crystal & symmetry & functional & result \\
\hline
GePbS3 & P21/c & r2SCAN+rVV10 & average Bader charge of Pb 1.12 e; average Bader charge of Ge 1.42 e; average Bader charge of S -0.85 e \\
quartz-type boron arsenate & P3121 & DFT (r2SCAN) & average Bader charge of B 2.46 e; average Bader charge of As 2.96 e; average Bader charge of O -1.35 e \\